Crystal	Space group	Case	Theory	Result
ScCu3In2O6	C2/m	-	GGA-PBE	volume 13.9 Å³/atom
rhombohedral ordered Cd0.75Hg0.25Te	R3m	-	GGA-PBEsol	lattice constant a 4.606 Å; lattice constant c 45.03 Å; density 6.312 g/cm³; mean distance to the nearest neighbour 2.817 Å
trigonal ordered Mg0.5Zn0.5O	P3m1	-	GGA-PBE	volume 12.3 Å³/atom
monoclinic Al3Ga2NP4	Cm	-1% biaxial strain in the (100) plane	PET-OMAD-S (machine-learned potential)	volume 17.7 Å³/atom